DFT results

orthorhombic WMoO6 [Pmm2], (010) biaxial strain, ε = +0.5% by DFT (PBE) → energy difference ΔE with respect to the unstrained lattice 0.534 meV/atom, average in-plane stress (σxx + σyy)/2 (tensile > 0) 1.494 GPa
WMoS2Se2 [P3m1], +0.75% biaxial strain in the (0001) plane by r2SCAN+rVV10 (remark: doubtful: it includes the strain energy of another functional's geometry) → energy difference ΔE with respect to the unstrained lattice -1.947 meV/atom
trigonal WSSe [P-3m1], +3% (0001) biaxial strain, out-of-plane dimension fixed by PET-OMat-S+D3(BJ) (machine-learned potential) → energy difference ΔE with respect to the unstrained lattice 26.01 meV/atom, average in-plane stress (σxx + σyy)/2 (tensile > 0) 6.976 GPa
wurtzite CdSe [P6_3mc], (0001) biaxial strain, ε = +0.8% by DFT (PBEsol) → energy difference ΔE with respect to the unstrained lattice 0.736 meV/atom, average in-plane stress (σxx + σyy)/2 (tensile > 0) 0.655 GPa
monoclinic MgCdW2O8 [P2], ε_[001] = +2.4%, uniaxial by r2SCAN meta-GGA → energy difference ΔE with respect to the unstrained lattice 3.926 meV/atom, stress along the uniaxial loading direction (positive for tension) 4.580 GPa
rhombohedral LiF2H [R-3m], (0001) biaxial strain, ε = +1% by revPBE+D3(BJ) → energy difference ΔE with respect to the unstrained lattice 0.422 meV/atom, average in-plane stress (σxx + σyy)/2 (tensile > 0) 0.746 GPa
tetragonal Fe2CoNi [P4/mmm], ε_[100] = -1.5%, uniaxial by DFT-LDA (remark: doubtful: it includes the strain energy of another functional's geometry) → energy difference ΔE with respect to the unstrained lattice -3.702 meV/atom
GaSb-I, ε_[110] = +1.5%, uniaxial by PET-MAD-S 1.6 (machine-learned potential) → energy difference ΔE with respect to the unstrained lattice 1.374 meV/atom, stress along the uniaxial loading direction (positive for tension) 1.075 GPa